Calculated properties

Within vdW-DF2, CaSrBr2 [R-3m] (+3% uniaxial strain along [1-100]) is found to have a volume per atom of 43.5 Å3/atom.